DFT results

amorphous InGaZnO4 (cooled at 270 K/ps), O atom (bonded to 1 In, 1 Ga and 1 Zn; 3.15 Å from the defect) at an O vacancy (charge 0; the missing O was bonded to 2 In and 2 Zn; nearest metals In at 1.4 Å, Zn at 2.0 Å, Zn at 2.0 Å, Zn at 3.3 Å and Ga at 3.3 Å)
functional: r²SCAN
remark: such values missed their lab check; a learned potential made the glass; the structure isn't a minimum in HSE06; includes a lasting rearrangement of the glass
C_Q (e²qQ/h) of ¹⁷O: 4.98 MHz
asymmetry parameter η of the electric field gradient tensor: 0.28

amorphous mixed oxide of indium, gallium and zinc in the atomic proportions 3:1:2, O atom (bonded to 3 In; 3.24 Å from the defect) at interstitial H (charge +1; as a hydroxyl; nearest metals In at 2.4 Å, In at 2.6 Å, In at 2.8 Å, In at 2.9 Å and In at 3.4 Å)
functional: HSE06 on r2SCAN geometries
remark: such values missed their lab check; a learned potential made the glass
C_Q (e²qQ/h) of ¹⁷O: 5.26 MHz

amorphous mixed oxide of indium, gallium and zinc in the atomic proportions 4:1:1, O atom (neighbours In at 2.06 Å (which has 5 O), In at 2.11 Å (5 O), In at 2.12 Å (5 O); 2.57 Å from the defect) at an O vacancy holding one H (charge +1; as H on metal; the missing O was bonded to 2 In and 2 Ga; nearest metals Ga at 1.8 Å, Ga at 2.0 Å, In at 2.3 Å, In at 2.4 Å and Ga at 3.4 Å)
functional: r²SCAN
remark: such values missed their lab check; a learned potential made the glass
C_Q (e²qQ/h) of ¹⁷O: 4.67 MHz
asymmetry parameter η of the electric field gradient tensor: 0.29